Computed values

According to r2SCAN meta-GGA, MgGe(PO4)2 (C2/m) has a first-order pressure coefficient of the electronic gap of 32.7 meV/GPa, a calculated V(dE_g/dV) of -2.78 eV, a calculated volume deformation potential of the minimum direct band gap of -2.47 eV and an inverse volume compressibility of 85.3 GPa.
At the r2SCAN meta-GGA level, BaTa2N4 (Cc) shows a first-order pressure coefficient of the electronic gap of 1.8 meV/GPa, a calculated V(dE_g/dV) of -0.05 eV and an inverse volume compressibility of 31.2 GPa.